- post-perovskite aluminium oxide: GLLB-SC effective mass of electrons 0.41 m_0
- Zn2Mg4Ba3Sb6 (space group P31m), -2.4% strain along the [11-20] axis, no transverse cell relaxation: DFT-HSE06 effective mass of electrons 0.30 m_0
- zincite (zinc monoxide), biaxially strained by +1.2% in the (10-10) plane: DFT-r2SCAN effective mass of electrons 0.18 m_0; vs lab value: unstrained ZnO (wurtzite, P63mc): electron mass 0.27 m_e
- MgCu2Cl4 (space group Aem2): GFN1-xTB (tight binding) effective mass of electrons 0.80 m_0
- C4H6N6Se3 (space group C2/c): PBEsol+D3(BJ) (remark: doubtful) effective mass of electrons 5.96 m_0
- carbon dioxide-III (space group Cmce), +2.4% axial strain in the [100] direction: r2SCAN+D3(BJ) effective mass of electrons 0.70 m_0
- Ga3In2P4As (space group R3m): DFT-PBEsol (remark: doubtful: the gap is so narrow that the bands may be inverted) effective mass of electrons 0.06 m_0
- C6Al2Cl10N2S4 (space group P-1), P = 3 GPa: rVV10 (remark: doubtful) effective mass of electrons 2.00 m_0
- Bi3Tl3Te5Se (space group Cm): DFT (LDA) effective mass of electrons 0.10 m_0
- Pb3S2Se (space group P63/mmc): DFT-PBEsol effective mass of electrons 0.25 m_0
- BiAt3 (space group R-3): DFT (LDA) effective mass of electrons 0.33 m_0
- Cd3BeZn2Se6 (space group P3m1): LMBJ effective mass of electrons 0.20 m_0
- C10H8N2 (space group P21/c), +1% axial strain in the [001] direction: rSCAN (remark: doubtful) effective mass of electrons 6.24 m_0
- C18H8N4O2 (space group C2/m), at 4 GPa: r2SCAN+D3(BJ) (remark: doubtful) effective mass of electrons 1.58 m_0
- WHfAg2O6 (space group Fm-3m): DFT-r2SCAN effective mass of electrons 0.48 m_0
- La2MgTe4 (space group R-3m): r2SCAN+rVV10 effective mass of electrons 0.54 m_0
- C7H3F2N (space group P21/m), at 3 GPa: rVV10 (remark: doubtful) effective mass of electrons 1.99 m_0
- UY6O12 (space group R-3): HISS (remark: doubtful) effective mass of electrons 9.02 m_0
- strontium tin oxide (space group Imma), biaxially strained by -2% in the (100) plane: DFT-r2SCAN effective mass of electrons 0.34 m_0
- C6H4ClNO (space group P21), biaxially strained by -2% in the (100) plane: mTASK (remark: doubtful) effective mass of electrons 4.30 m_0
- CsMg3ZnPAs2 (space group Pmm2), -1% biaxial strain in the (010) plane: GAM effective mass of electrons 0.22 m_0
- ordered SnSe0.5Te0.5 (space group Pmn21), +2.4% strain along the [100] axis, no transverse cell relaxation: r2SCAN+rVV10 effective mass of electrons 0.22 m_0
- MgLa2GeO6 (space group R-3), -3% biaxial strain in the (0001) plane, other dimensions held: DFT-PBEsol effective mass of electrons 1.17 m_0
- ZrSi5N8 (space group I-4): GFN1-xTB (tight binding) effective mass of electrons 4.14 m_0